Simulation summary

We ran DFT-r2SCAN on RuO2 (P42/mnm) (+1% biaxial strain in the (110) plane) and found that its DOS within ~0.2 eV of EF is 0.514 states/eV per atom and its mean biaxial stress (tension positive) is 6.609 GPa. We ran DFT-r2SCAN on AuMg4PtRh2 (No. 166) (under biaxial strain of -0.5% in the (0001) plane) and found that its lattice strain perpendicular to the (0001) planes is 0.287 %. When C4Si2VW (No. 156) is calculated with r²SCAN-L, the formation energy per atom is 0.02 eV/atom. When C4CoHgN4Se4 (No. 82) is calculated with PBEsol+SOC, the maximum local spin moment is 2.456 μB and the maximum magnitude of the site-projected orbital moment is 0.166 μB. When AuPdSn (No. 160) is calculated with PBEsol+DMFT, the long-time d-shell moment in the paramagnet (maximum over sites) is 0.018 μB, the max. d-shell μ_inst is 0.668 μB and the quasiparticle mass enhancement factor m*/mb is 1.009. We ran MACE-MPA-0 (machine-learned potential) on H6NiPdRb2 (No. 164) (in the K2PdNiH6 lattice) and found that its G_VRH is 16.43 GPa, its E_Hill is 43.74 GPa, its elastic stiffness c11 is 54.40 GPa, its elastic stiffness c12 is 32.88 GPa, its elastic stiffness c13 is 15.18 GPa and its elastic stiffness c33 is 184.2 GPa. We ran DFT-r2SCAN on Au2MgS4Sn (No. 121) and found that its calculated electronic band gap is 0.00 eV. We ran WC on PuMn2 (Fd-3m) and found that its calculated electronic band gap is 0.00 eV. When Se5Te3W4 (No. 8) (under uniaxial strain of +3.6% in the [010] direction) is calculated with r²SCAN+D3(BJ), the conduction-band effective mass is 0.48 m0. When Ba6N6ORe2 (No. 148) (under biaxial strain of +0.8% in the (0001) plane) is calculated with DFT-PBEsol (remark: doubtful), the DOS within ~0.4 eV of EF is 0.499 states/eV per atom. We ran PET-OMat-S (machine-learned potential) on Nb3CrAl2B2 (P3m1) and found that its elastic stiffness c44 is 127.8 GPa, its Poisson's ratio νH in the Hill approximation is 0.234, its longitudinal sound velocity vl (polycrystalline) is 6.832 km s⁻¹, its transverse wave speed cT in a polycrystalline solid is 4.025 km s⁻¹ and its elastic-constant Debye temperature TD is 544.4 K. We ran BEEF-vdW on Hg7Se6Te (No. 160) (0.5 GPa) and found that its calculated electronic band gap is 0.00 eV. We ran DFT (LDA) on Mn8N (Fm-3m) (remark: doubtful: the cell isn't fully relaxed) and found that its volume per atom is 9.6 Å³ per atom. When CaFeO6Sc2 (No. 148) is calculated with DFT-r2SCAN, the volume per atom is 11.8 Å³ per atom. We ran DFT-r2SCAN on Ta3VIr2 (Fmm2) (on the lattice of Ta3VCo2) and found that its DOS within ~0.2 eV of EF is 0.658 states/eV per atom. We ran DFT-HSE06 on Cd3SSe4Sn2 (No. 160) (in the Cd3Zn2SSe4 lattice) and found that its calculated Eg^dir is 0.947 eV. When BeMnO2 (No. 122) is calculated with PBEsol+U (remark: not the ground state), the maximum local spin moment is 4.113 μB. We ran SevenNet-0 (machine-learned potential) on BaGaLiPd (No. 160) and found that its bulk modulus B is 39 GPa. We ran DFT-PBEsol on Mg2PbZnTe4 (Pm) (+1.5% uniaxial strain along [100], other dimensions held) and found that its calculated Eg^dir is 1.343 eV. When FePb4 (No. 124) (in the FeSn4 lattice) is calculated with PBEsol+DMFT, the calculated electronic band gap is 0.00 eV. When lithium hexafluorogermanate (Li2GeF6) (No. 150) is calculated with DFT (LDA), the conduction-band effective mass is 0.80 m0. When Cd2PbSe4Zn (No. 1) (ordering with P1 symmetry, 58% of pairs unlike) is calculated with DFT-HSE06, the formation energy per atom is -0.66 eV/atom. When Cu3Ni (No. 25) (in the AuCu3 lattice) is calculated with DFT-HSE06, the DOS within ~0.2 eV of EF is 0.309 states/eV per atom and the average band velocity magnitude at EF is 8.254 10⁵ m/s. When Mg3HgTeSe3 (Imm2) is calculated with DFT-PBEsol, the volume per atom is 28.4 Å³ per atom. When Hf3Mn2Si4 (No. 12) (under biaxial strain of +0.75% in the (001) plane) is calculated with DFT-r2SCAN, the volume per atom is 15.2 Å³ per atom. We ran DFT-PBEsol on Cd4OS3 (No. 31) (under uniaxial strain of -3% in the [100] direction) and found that its harmonic average of the effective mass of holes over crystal directions is 0.241 m0, its ΔE vs. the undeformed cell is 3.208 meV/atom and its σ_uniaxial (tensile > 0) is -1.494 GPa. We ran DFT-r2SCAN on Al3N4Sc (No. 160) (remark: doubtful) and found that its conduction-band effective mass is 1.33 m0. We ran vdW-DF-cx on O11Sr4Ti4 (No. 38) and found that its magnetization M is 0.08 μB/atom. When Ag3Se4V (No. 44) is calculated with DFT-PBEsol, the DOS within ~0.4 eV of EF is 0.330 states/eV per atom, the spin polarization near EF is -6.35 %, the maximum local spin moment is 0.551 μB and the configurational energy (P-43m ordering taken as zero) is 91.89 meV/atom. When FeIrZn6 (No. 25) is calculated with r²SCAN+rVV10 (remark: not the ground state), the calculated electronic band gap is 0.00 eV. When CaFO (No. 12) (under biaxial strain of +3.6% in the (001) plane) is calculated with r²SCAN+rVV10, the conduction-band effective mass is 1.25 m0. When GeSbTe3 (No. 160) (under biaxial strain of +1.5% in the (0001) plane) is calculated with DFT (LDA), the DOS within ~0.2 eV of EF is 0.583 states/eV per atom.